First-principles data

| Compound | Space group | System | Method | Remark | Result |
|---|---|---|---|---|---|
| Cd1 Hg2 Te3 | I4/mmm | - | HSE06 | - | density of states within about 0.2 eV of the Fermi level 0.392 states/eV per atom |
| Ca5 Mg1 | C2/m | - | PBEsol | - | formation energy -0.01 eV/atom |
| CaPbTl2Se2Cl2 | R3m | - | rev-vdW-DF2 | - | calculated smallest direct gap 1.382 eV |
| Be4 Cd1 S3 Te2 | Imm2 | under +1.12% shear between [001] and [100] | HLE16 | doubtful | mean electron effective mass 0.50 m_e |
| copper metagermanate | P2<sub>1</sub>/c | ε<sub>biax</sub> = -1.5% in the (001) plane | BEEF-vdW | - | density of states within about 0.4 eV of the Fermi level 0.446 states/eV per atom |
| Cd2 Sc1 Zn1 | Fm-3m | - | PBEsol | - | elastic constant C44 47.56 GPa; Poisson's ratio (Hill average) 0.348; longitudinal speed of sound in a polycrystal 3.913 km/s; transverse speed of sound in a polycrystal 1.889 km/s; elastic Debye temperature 238.2 K |
| Al1 Ga1 S1 Se2 | Cm | Cm ordering, 71% unlike pairs | GW (G₀W₀@r2SCAN) | - | calculated band gap 3.36 eV |
| Se4 Sn3 Te2 | P-6m2 | - | LDA | doubtful | density of states within about 0.2 eV of the Fermi level 0.426 states/eV per atom |